{"formula": "Ga3BAs4", "sg": "P1", "case": "As_Ga⁰ defect (site 2 of 3), 32-atom supercell, referenced to the pure elements", "xc": "r2SCAN+D3(BJ)", "remark": "doubtful: it includes the strain energy of another functional's geometry", "E_f [eV]": 2.58}
{"formula": "Sb2S3", "sg": "P21/m", "case": "two-dimensional structure, layer count 3", "xc": "LDA", "ionization potential [eV]": 5.12}
{"formula": "hexagonal LaH3O3 (0001)", "case": "9.5 Å thick film", "xc": "PET-OMat-S (machine-learned potential)", "surface energy γ [J/m²]": 0.50}
{"formula": "Al3C", "sg": "R-3m", "case": "Ge_Al defect (12-fold site), 1 out of 21", "xc": "HSE06", "remark": "doubtful: it includes the strain energy of another functional's geometry", "energy of substitution [eV]": -0.02}
{"formula": "VCo8", "sg": "I4/mmm", "xc": "PBEsol", "remark": "doubtful", "atomic volume [Å3/atom]": 10.5}
{"formula": "MnAl", "sg": "Pmma", "xc": "HSE06", "theoretical energy gap [eV]": 0.00}
{"formula": "V2NbTa2C5", "sg": "R-3m", "case": "N_C defect (next to 3 Nb and 3 V), 1 out of 20", "xc": "r2SCAN", "remark": "doubtful: the cells may differ in a second way, such as a distortion that only some of them made, so their differences needn't come from the stated change", "density of states within about 0.4 eV of the Fermi energy [states/eV per atom]": 0.366}
{"formula": "Au3Ag2", "sg": "I4/mmm", "case": "(110) surface, 8.1 Å film", "xc": "r2SCAN+SOC", "theoretical energy gap [eV]": 0.00}
{"formula": "SrNi2V2O8", "sg": "R-3", "case": "F_O defect (4-fold site), 1 out of 32", "xc": "r2SCAN", "M_tot per cell [μ_B]": 1, "largest atomic spin magnetic moment [μ_B]": 1.622}
{"formula": "Ti6CO2", "sg": "Pnnm", "xc": "HISS", "density of states within about 0.4 eV of the Fermi energy [states/eV per atom]": 0.432}
{"formula": "Hf3Zr3CN3", "sg": "P1", "case": "Ta_Zr defect (next to 2 C and 4 N), 1 out of 9", "xc": "r2SCAN+SOC", "remark": "doubtful: it includes the strain energy of another functional's geometry", "energy of substitution [eV]": 1.29}
{"formula": "Ru3RhAl4", "sg": "P4/mmm", "case": "Zn_Al defect (next to 4 Rh and 4 Ru), 1 out of 16", "xc": "TM", "remark": "doubtful: it includes the strain energy of another functional's geometry", "energy of substitution [eV]": 1.47}
{"formula": "InTiF5", "sg": "Imm2", "xc": "PBEsol", "atomic volume [Å3/atom]": 19.0}
{"formula": "Ag2CuSnS4", "sg": "I-4", "case": "Sn_i⁰ defect, periodic cell with 32 atoms", "xc": "r2SCAN", "max. displacement of host atoms [angstrom]": 1.245}
{"formula": "MoP", "sg": "P3m1", "case": "Sb substituting for Mo, 1 in 18", "xc": "HSE06", "remark": "doubtful: it includes the strain energy of another functional's geometry", "energy of substitution [eV]": 5.81}
{"formula": "Co2AlGe2", "sg": "P-3m1", "case": "(0001) surface, 14.1 Å film", "xc": "PBEsol", "surface energy γ [J/m²]": 1.24}